Compound, Symmetry, System, Functional, Remark, Result
"SiH₂Cl₂ + Si₂Cl₆ → SiHCl₂SiCl₃ + SiHCl₃ (silylation, gas phase)", -, -, ωB97X-D3(BJ), -, "Si–H bond distance (reacting bond, first reactant) 1.47 angstrom; Mayer bond order of the first reactant's reacting silicon–hydrogen bond 0.94; Hirshfeld partial charge on the Si atom of the first reactant 0.35 e; silicon-silicon internuclear separation in the reacting bond of the second reactant 2.31 angstrom; Mayer bond order of the reacting Si–Si bond in the second reactant 0.90; net atomic charge of the reacting Si in reactant 2 by Hirshfeld partitioning 0.24 e"
"silicon (110), monolayer hydrogen-terminated (one H per top Si atom), after 9.6 H per nm² are replaced by bromine", -, cell area 1.25 nm², r2SCAN+rVV10, "a rebuilt layer, which a real surface needn't reach; this method missed its lab check on level shifts", "energy of the highest occupied electronic state in the slab's upper half, with the vacuum level at zero -5.79 eV; E_LUMO − E_vac for the upper half of the slab -4.67 eV"
gaseous PHEt, -, name: ethylhydridophosphorus, ωB97M-V//ωB97X-D3(BJ), -, energy of the rearranged cation relative to the cation at the neutral geometry -0.77 eV; anion relaxation energy (E_relaxed − E_neutral geometry) -0.09 eV
a-InGaZnO₄ obtained at a quenching rate of 3 K ps⁻¹, -, "O atom (bonded to 2 In, 1 Ga and 1 Zn at 1.85 to 2.46 Å), defect-free, melt-quenched sample 8", HSE06 on r2SCAN geometries, such values missed their lab check; a learned potential made the glass, ¹⁷O NMR quadrupolar coupling parameter C_Q 4.69 MHz
the reaction Mo((CH3)3CN)2Cl2* + SiH3* → Mo((CH3)3CN)2Cl* + SiH3Cl* on Mo(110), -, -, rev-vdW-DF2, this method puts whole depositions too far uphill, reaction energy with each species adsorbed separately 0.83 eV
isolated neutral Se–Br atom pair, -, "state: lowest found, energy reference: free atoms", scalar-relativistic Hartree-Fock, not checked against measurements, interaction potential at an internuclear distance of 1.3 Å 42.97 eV; interaction potential at an internuclear distance of 1.4 Å 27.71 eV; interaction potential at an internuclear distance of 1.5 Å 17.39 eV; interaction potential at an internuclear distance of 1.6 Å 10.50 eV; interaction potential at an internuclear distance of 1.8 Å 3.030 eV; interaction potential at an internuclear distance of 2 Å 0.073 eV
an isolated pair of neutral Cr and Pb atoms, -, "lowest electronic state found, head-on collision, by centre-of-mass energy", scalar-relativistic MP2, "not checked against measurements; lacks spin-orbit coupling, which matters here", apsis of the collision at 1 eV 2.114 angstrom; apsis of the collision at 3 eV 1.961 angstrom; apsis of the collision at 10 eV 1.714 angstrom; apsis of the collision at 30 eV 1.456 angstrom; apsis of the collision at 100 eV 1.158 angstrom
aqueous scission of the tin–oxygen bond in Sn(OH)₃-OSn(OH)₃ (a molecular model for SnO₂) by HF in the presence of H₃O⁺, -, "3 more waters included explicitly, 1 mol dm⁻³ etchant with its components already associated, metal first takes up the new ligand", PBE0-D3(BJ)/SMD//B3LYP-D4, "this method missed its lab check; includes the metal's uptake of water; the metal may hold too few waters; forms with a further bridge, which can be much lower, were left out", ΔG_RC relative to isolated reactants (T = 25 °C) -79.3 kJ mol⁻¹; free energy of the Sn–F bond-forming transition state TS1 relative to the isolated reactants at 25 °C -55.7 kJ mol⁻¹; Gibbs energy with respect to the infinitely separated reactants of the intermediate with the bond intact and a new group other than water coordinated to the metal at 25 °C -118.6 kJ mol⁻¹; ΔG‡(TS2) with respect to the separated reactants for Sn–O bond scission at 25 °C -77.2 kJ mol⁻¹; ΔG of the product complex vs. separated reactants (25 °C) -93.1 kJ mol⁻¹
"hydrogen-passivated (2×1) reconstruction of the silicon (001) surface, outside the reaction site", -, "reaction GeH3* + H* → GeH2* + H2(g) (elimination from an adsorbed fragment; the group's H leaves with the other site's H) at the two atoms of one dimer (Ge-GeH3 and Ge-H), surface supercell of 2.36 nm²", r2SCAN+rVV10, not checked against measurements; the path's product lies well above the lowest, "reaction energy ΔE_r to the isolated products 2.22 eV; ΔE_rxn (adsorbed products, before desorption) 2.16 eV; ΔE_des of the gaseous product 0.07 eV"
gas-phase reaction P(tBu)3 → P(tBu)2 + tBu, -, -, CCSD(T)//PBE0-D3(BJ), -, BDE at 298 K 231.1 kJ mol⁻¹
N2 adsorbed on bare Rh(111), -, "coverage 1.01 per nm², intact", r2SCAN+rVV10, -, surface distortion energy 0.13 eV; ΔE_def of the adsorbate 0.02 eV; interaction energy of adsorbate and substrate frozen in their adsorbed geometries -0.90 eV; nonlocal vdW term of the adsorption energy -0.15 eV; ΔZPE of adsorption 0.06 eV; harmonic wavenumber of the highest-frequency adsorbate mode 2233 1/cm
near-interface H interstitial in SiO₂/Si(111), -, "9.0 Å into the Si from interface 2, bonded to 2 Si at charge +1, bonded to 1 Si at charge -1", HSE06, one site in one model; a metastable level; this method missed its lab check; includes rebonding, vertical CTL (-1 → 0) referenced to the Si VBM 0.36 eV; lattice relaxation energy following the vertical -1 → 0 transition 0.28 eV; mass-weighted structural difference between the equilibrium geometries in charge states 0 and -1 5.1 amu^½ Å
rutile SnO₂, -, "gallium dopant on a tin site, charge +1, spin 1, about C2v symmetry", DD-PBE0 on HSE06 geometries, -, total spin population on the Ga atoms -0.01 electrons; total spin population on the O atoms 2.04 electrons; total spin population on the Sn atoms -0.03 electrons
Ir adatom on free-standing tetravacancy graphene (missing one C and its 3 nearest neighbours), -, -, r2SCAN+rVV10, this method missed its lab check, "E_b at the lowest-energy site, relative to the free atom (positive = bound) 6.83 eV; energy change on moving one Ir atom from the bulk to its most stable site 0.75 eV; lowest-energy-site energy with respect to an adatom on the pristine monolayer -5.64 eV"
isolated neutral Tc–Hg atom pair, -, most stable electronic state found within the spin-unrestricted approach, scalar-relativistic LDA, unlike r2SCAN's, number of spin-up minus spin-down electrons with the atoms 0.8 Å apart 1; number of spin-up minus spin-down electrons with the atoms 2 Å apart 3
"antipolar orthorhombic (Pbca) ZrO₂ doped with 6.25 cat.% Pb, charge-compensated by oxygen vacancies on 3.12% of the O sites", -, "cell and ions relaxed to zero stress, single Zr₃₀Pb₂O₆₂ SQS cell", r2SCAN, not checked against measurements, total energy relative to the ferroelectric orthorhombic phase (Pca21) -9.8 meV per formula unit
the gas-phase dissociative ionization e⁻ + AlMe2(OiPr) → AlMe(OiPr)⁺ + CH3 + 2 e⁻, -, -, CCSD(T)//ωB97X-D3(BJ), not checked against measurements, thermodynamic threshold energy at 0 K 9.80 eV
monoclinic HfO2, P21/c, "C on O's site next to Mg on Hf's site, charge +1, at a 3-fold site of O, C1 symmetry", RPBE at r2SCAN's lattice, -, ⟨d(C–O)⟩ over 2 O neighbors of the defect C 1.435 angstrom
reaction TiF4(g) + 5/2 [AlI3]2(g) + 7/2 H2(g) → TiAl(s) + 4 AlFI2(g) + 7 HI(g), -, -, optB88-vdW//rev-vdW-DF2, "this method missed its lab check, putting depositions too far uphill", electronic energy of reaction 9.26 eV; reaction Gibbs energy at 200 °C with all gaseous species at partial pressures of 1 bar 5.77 eV; reaction Gibbs energy at 300 °C with all gaseous species at partial pressures of 1 bar 5.12 eV; reaction Gibbs energy at 400 °C with all gaseous species at partial pressures of 1 bar 4.48 eV
non-crystalline In-Zn oxide of metal composition In:Zn = 1:3, -, "O atom (bonded to 4 Zn; to 1 In and 3 Zn without the defect; 3.57 Å from the defect) at an O vacancy holding two H (charge +2; as one H on metal and a hydroxyl; the missing O was bonded to 1 In and 3 Zn; nearest metals Zn at 1.9 Å, Zn at 1.9 Å, In at 2.4 Å, Zn at 2.5 Å and Zn at 3.0 Å)", r2SCAN, "not checked against measurements; a learned potential made the glass; without the cell's charged background, about 0.2 eV higher per unit of positive charge; with the core hole its sign may differ", initial-state O 1s core-level shift (CLS) from the mean O binding energy in the defect-free film -0.21 eV; initial-state O 1s core-level binding energy shift relative to the same atom in the defect-free structure 0.20 eV
electron-impact cracking of C₃H₆ gas to C₂H₃⁺ + CH₃ + 2e⁻, -, parent molecule: propene, r2SCAN-D4//ωB97X-D3(BJ), -, thermodynamic threshold energy at 0 K 12.71 eV
sinoite (Si₂N₂O), -, "nitrogen vacancy, total magnetization (μB): 0 for q = -1, 1 for q = -2", HSE06, -, generalised configuration coordinate offset ΔQ between the -1 and -2 charge states 1.55 amu^½ Å; largest shift in atomic position between the relaxed -1 and -2 charge states 0.12 angstrom
bare (111) face of copper, -, "reaction SiMe(NMe2)3 → SiMe(NMe2)2* + NMe2* (SiMe(NMe2)3 = tris(dimethylamino)(methyl)silane), supercell area of 0.88 nm²", r2SCAN+rVV10, this method missed its lab check on barriers; crowded by its periodic images, E_a from the adsorbed state 1.49 eV; E_TS relative to the separated reactants 0.48 eV
"GaN(0001), with three F for every four top Ga atoms", -, "etch step *GaF2 + *N + HF(g) + HF(g) → *GaF2-F + *N-H + HF(g) (HF splitting its H-F bond over GaF2 and N, with a second HF as the proton's relay), cell area 1.05 nm²", rev-vdW-DF2//r2SCAN+rVV10, not checked against measurements; the polar slab has an unscreened field, combined adsorption energy of the two reactant molecules before reaction (negative = exothermic) -2.10 eV
gas-phase reaction Mo(NMe2)6 + NH3 → Mo(NH2)(NMe2)5 + HNMe2, -, -, transition-state theory on r2SCAN-D4//PBE0-D3(BJ), not checked against measurements; the barrier from the reactants' complex may be much higher, log10 of the reaction frequency per molecule (s⁻¹) in 100 Pa of co-reactant at 200 °C -26.0; log10 of the reaction frequency per molecule (s⁻¹) in 100 Pa of co-reactant at 300 °C -21.1; log10 of the reaction frequency per molecule (s⁻¹) in 100 Pa of co-reactant at 400 °C -17.7
"N-doped amorphous In-Zn-O (one N_O, In:Zn = 5:1)", -, "relative to half a molecule each of N₂ and O₂, electron chemical potential at the CBM, O site with original nearest neighbours Zn at 1.86, 1.98 Å and In at 2.04 Å", DD-PBE0, "a learned potential made the glass; not checked against measurements, and a related check on crystals missed; one site in one model", defect formation energy E^f[X^q] for q = +1 5.03 eV; defect formation energy E^f[X^q] for q = -1 4.49 eV
Hf-doped zinc-blende GaN (12.5% of cation sites) with 4.17% compensating cation vacancies, -, "cell and ions relaxed to zero stress, single Ga₄₀Hf₆N₄₈ SQS cell", r2SCAN+rVV10, the same calculation in HSE06 missed its lab check, calculated band-gap energy (counting any defect levels) 1.7 eV
Si–N bond cleavage in the silicon nitride cluster model Si(OH)₃-NHSiH₃ by HF with H₃PO₄ in aqueous solution, -, "explicit solvation by 3 extra waters, 1 molar etchant in preassociated form, associative channel", r2SCAN-D4/SMD//B3LYP-D4, this method missed its lab check; the change with temperature is unreliable; ωB97M-V's Si-N barriers are far below those from measured etch rates, log10 of the Eyring rate constant per bond (s⁻¹) at 80 °C and 1 M preassociated etchant 6.0; log10 of the Eyring rate constant per bond (s⁻¹) at 160 °C and 1 M preassociated etchant 5.2
α-Al2O3, R-3c, "F on O's site next to interstitial H, charge -1, spin 1/2, about C1 symmetry, nucleus: O with 4 Al at 1.84 to 2.13 Å, 2.13 Å from the atom with the most spin", HSE06, this charge is never the stable one, principal component of A(¹⁷O) with the smallest absolute value -74.4 MHz; ¹⁷O principal hyperfine coupling constant (middle by magnitude) -74.5 MHz; largest-magnitude principal value of the ¹⁷O hyperfine tensor -92.8 MHz; core spin-polarisation contribution to A_iso(¹⁷O) 3.42 MHz
the sixth transition state in the aqueous cleavage of the Si-N bond of Si(OSiH3)(NH2)2-NHSiH3 (a cluster model of silicon oxynitride) by water (helped by H3PO4), -, "3 further explicit waters, etchant at 1 mol/L, associative path; at this point: 2 H transfers", B3LYP-D4/C-PCM, -, distance between the central Si and the leaving N 1.801 angstrom; unsigned wavenumber of the imaginary mode 986 1/cm
gaseous Rh(CO)(NCMe), -, name: (acetonitrile)(carbonyl)rhodium, ωB97M-V//ωB97X-D3(BJ), not checked against measurements, adiabatic electron affinity 0.36 eV
gas-phase dissociative electron attachment e⁻ + MnMe2 → MnMe⁻ + CH3, -, -, r2SCAN-D4//ωB97X-D3(BJ), not checked against measurements, thermodynamic threshold energy at 0 K 1.81 eV